DFT results

the (100) Ti3Ta surface (#44) (7.0-Å-thick slab) was studied in rev-vdW-DF2 (remark: doubtful: it includes the strain energy of another functional's geometry), where its surface energy σ equals 2.27 J/m².
Cu_Ag (next to 6 Ag, 4 Au and 2 Pt) in PtAuAg2 (#25) (substitution level 1/16) was studied in r²SCAN, where its DOS within ~0.4 eV of E_F equals 0.344 states/eV per atom.
the (10-10) La2Cu3Si surface (#194) (4.8-Å-thick slab) was studied in HSE, where its computed energy gap equals 0.00 eV.
Within PET-OMat-S (machine-learned potential), Cr3Co (#63) is found to have a volume of 11.4 Å^3/atom.